DFT results

[r2SCAN+rVV10] film of cubic GaP(110) on cubic La2O3(110): W_sep = 1.51 J/m^2, minimum atom–atom distance between film and substrate = 1.88 Å, potential step due to the interface dipole = 3.14 eV
[r2SCAN+rVV10] film of rhombohedral KPrS2(0001) on rhombohedral Bi2Te2Se(0001): W_sep = 0.229 J/m^2, minimum atom–atom distance between film and substrate = 3.66 Å, potential step due to the interface dipole = -1.54 eV
[r2SCAN+rVV10] film of orthorhombic Bi2MoO6(100) on hexagonal MoSe2(0001): W_sep = 0.337 J/m^2, minimum atom–atom distance between film and substrate = 3.00 Å, potential step due to the interface dipole = 0.254 eV
[r2SCAN+rVV10] P63/mmc MoSe2(0001) on R-3m RbYS2(10-14): W_sep = 0.327 J/m^2, minimum atom–atom distance between film and substrate = 3.49 Å, potential step due to the interface dipole = 0.447 eV
[r2SCAN+rVV10] film of cubic Ta(110) on rhombohedral RbDyS2(10-14), lattice match 2 (remark: this method failed a lab check: work of separation): W_sep = 1.30 J/m^2
[r2SCAN+rVV10] Re(0001) coating on Mo2N(001): W_sep = 4.11 J/m^2, W_ad (capped at 2γ_metal) = 4.11 J/m^2, equilibrium contact angle = 73.6 deg, separation between the metal and substrate slabs = 2.27 Å
[r2SCAN+rVV10] film of cubic ZnSe(100) on tetragonal ZrO2(001): W_sep = 0.453 J/m^2, minimum atom–atom distance between film and substrate = 2.02 Å, potential step due to the interface dipole = 0.726 eV
[r2SCAN+rVV10] film of cubic Nb3Au(100) on cubic CsHgF3(100) (remark: this method failed a lab check: work of separation): W_sep = 3.86 J/m^2
[r2SCAN+rVV10] film of cubic SiGe(110) on cubic GaSb(110): W_sep = 1.34 J/m^2, minimum atom–atom distance between film and substrate = 2.41 Å
[r2SCAN+rVV10] film of orthorhombic NiSi(111) on cubic GaSb(100) (remark: this method failed a lab check: work of separation): W_sep = 1.81 J/m^2
[r2SCAN+rVV10] film of rhombohedral RbSmO2(10-14) on tetragonal CuInSe2(101): W_sep = 0.517 J/m^2, minimum atom–atom distance between film and substrate = 1.80 Å, potential step due to the interface dipole = -1.93 eV
[r2SCAN+rVV10] Pnna BiNbO4(010) on P63mc ZnO(11-20): W_sep = 1.06 J/m^2, minimum atom–atom distance between film and substrate = 2.05 Å, potential step due to the interface dipole = -1.68 eV